A neutral Si atom on P's site in H-covered InP(001), 2×2 reconstructed (1 H atom per dimer, A_cell = 1.39 nm²) was studied in r2SCAN+rVV10 (remark: this method missed its lab check), where its segregation energy from the ninth atomic layer to the top atomic layer (a covered site) (negative if favourable) equals -1.01 eV, its segregation energy from the ninth atomic layer to the top atomic layer (a threefold site next to one anion) (negative if favourable) equals -0.69 eV, its segregation energy from the ninth atomic layer to the third atomic layer (negative if favourable) equals -0.64 eV, its segregation energy from the ninth atomic layer to the fifth atomic layer (negative if favourable) equals -0.08 eV and its segregation energy from the ninth atomic layer to the seventh atomic layer (negative if favourable) equals -0.09 eV.
A neutral Sb atom on P's site in H-covered InP(001)-2×2 (one H on each dimer, 1.39 nm² cell) was studied in HSE06-D3(BJ)//r2SCAN+rVV10 (remark: r2SCAN+rVV10 missed its lab check), where its segregation energy from the ninth atomic layer to the top atomic layer (a covered site) (negative if favourable) equals 0.03 eV, its segregation energy from the ninth atomic layer to the top atomic layer (a threefold site next to one anion) (negative if favourable) equals -0.65 eV, its segregation energy from the ninth atomic layer to the third atomic layer (negative if favourable) equals -0.51 eV, its segregation energy from the ninth atomic layer to the fifth atomic layer (negative if favourable) equals -0.04 eV and its segregation energy from the ninth atomic layer to the seventh atomic layer (negative if favourable) equals -0.11 eV.